Formula & Space group & Case & experiment & Functional & Result \\
\hline
ordered Hf0.5Zr0.5Te0.5Se0.5 & Pm & superlattice period 1 + 1 & - & MACE-MPA-0 (machine-learned potential) & enthalpy of formation -0.9 eV/atom \\
ordered Mo0.5W0.5N & P-6m2 & superlattice period 1 + 1 & - & DFT-LDA & calculated bandgap energy 0.0 eV \\
ordered TiSe0.5S0.5 & P-3m1 & superlattice period 4 + 4 & - & r²SCAN & density of electronic states g(E) within roughly 0.4 eV on either side of the Fermi level 0.662 states/eV per atom \\
chalcopyrite copper indium diselenide & I-42d & - & formation enthalpy = -200 kJ/mol & r²SCAN & enthalpy of formation -0.6 eV/atom \\